gaseous Co(acac)3, name: tris(acetylacetonato)cobalt by ωB97X-D3(BJ) -> distance from central Co to ligand O 1.883 Å, smallest O–Co–O bond angle 88 degrees, largest oxygen–cobalt–oxygen bond angle 174 degrees
gaseous Co(dmae)2, dmae: 2-dimethylaminoethoxo by PBE0-D3(BJ) -> Co-L bond length (L bound through O) 1.822 Å, Co-L bond length (L bound through N) 1.972 Å, IAO atomic charge at the Co centre 0.93 e, q(Co) of the central atom from Bader analysis 1.05 e
gaseous Co(OH)⁻, quartet, anion of: hydroxocobalt by ωB97X-D3(BJ) -> distance between Co and O 1.868 Å
CoH(acac) + AlH2(acac) product channel of the gas-phase Co(acac)2 + AlH3 reaction, acac: acetylacetonate by ωB97X-D3(BJ) -> Co–O interatomic distance for the bond that reacts in the first reactant 1.95 Å, MBO(Co–O) for the reacting bond in the first reactant 0.97, Hirshfeld partial charge on the Co atom of the first reactant 0.43 e, reacting Al-H bond distance in reactant 2 1.59 Å, Al-H Mayer BO (reacting bond, reactant 2) 0.95, Hirshfeld partial charge on the Al atom of the second reactant 0.49 e
gaseous CoOBr, name: bromooxocobalt by ωB97X-D3(BJ) -> distance between Co and O 1.617 Å, distance between Co and Br 2.267 Å, Br–Co–O angle 180 degrees
gaseous Co(dmap)2, dmap: 1-dimethylamino-2-propoxo by PBE0-D3(BJ) -> Co-L bond length (L bound through O) 1.820 Å, Co-L bond length (L bound through N) 1.969 Å, IAO atomic charge at the Co centre 0.93 e, q(Co) of the central atom from Bader analysis 1.05 e
gaseous Co(OH), name: hydroxocobalt by ωB97X-D3(BJ) -> distance between Co and O 1.777 Å
gaseous CoOCl2⁺, quintet, rearranged, cation of: dichlorooxocobalt by ωB97X-D3(BJ) -> distance between Co and O 1.625 Å, shortest d(Co–Cl) 2.372 Å
gaseous Co(dmamp)2, dmamp: 1-dimethylamino-2-methyl-2-propoxo by PBE0-D3(BJ) -> Co-L bond length (L bound through O) 1.816 Å, Co-L bond length (L bound through N) 1.968 Å, IAO atomic charge at the Co centre 0.93 e, q(Co) of the central atom from Bader analysis 1.06 e
transition state of the gas-phase protolysis Co(acac)2 + HCOOH → Co(HCOO)(acac) + Hacac, quartet path; Hacac: acetylacetone (enol), acac: acetylacetonate by ωB97X-D3(BJ) -> r_Co–O (breaking bond) 2.01 Å, Mayer bond order for the Co-O bond being cleaved 0.35, r_H–O (breaking bond) 1.63 Å, Mayer bond order for the H-O bond being cleaved 0.12, Co···O separation in the nascent bond 1.95 Å, Mayer bond order of the developing cobalt–oxygen bond 0.64
reactant complex of the gas-phase protolysis Co(acac)2 + N2H4 → Co(NH2NH)(acac) + Hacac, quartet; Hacac: acetylacetone (enol), acac: acetylacetonate by ωB97X-D3(BJ) -> r(Co–O) of the scissile bond 1.99 Å, Co-O Mayer bond order (bond broken by the reaction) 0.85, r(H–N) of the scissile bond 1.02 Å, H-N Mayer bond order (bond broken by the reaction) 0.98, cobalt–nitrogen distance for the bond that the reaction forms 2.13 Å, Mayer bond order of the Co–N bond formed in the reaction 0.41
gaseous Co(acac)2⁻, triplet, anion of: bis(acetylacetonato)cobalt by ωB97X-D3(BJ) (remark: a ground state's spin is unsure) -> distance from central Co to ligand O 2.053 Å, smallest O–Co–O bond angle 90 degrees, largest oxygen–cobalt–oxygen bond angle 180 degrees
gaseous CoOCl2⁻, quintet, anion of: dichlorooxocobalt by ωB97X-D3(BJ) -> distance between Co and O 1.644 Å, distance from central Co to ligand Cl 2.231 Å, Cl–Co–Cl angle 116 degrees, Cl–Co–O angle 122 degrees
gaseous CoO by PBE0-D3(BJ) -> bond length between the central Co atom and the ligand O atom 1.60 Å, IAO atomic charge at the Co centre 0.75 e, q(Co) from Bader analysis, central atom 0.75 e
gaseous CoOCl2, name: dichlorooxocobalt by ωB97X-D3(BJ) -> distance between Co and O 1.562 Å, distance from central Co to ligand Cl 2.077 Å, Cl–Co–Cl angle 145 degrees, Cl–Co–O angle 108 degrees
gaseous Co(OMe)2⁺, quintet, cation of: dimethoxocobalt by ωB97X-D3(BJ) -> distance from central Co to ligand O 1.679 Å, O–Co–O angle 169 degrees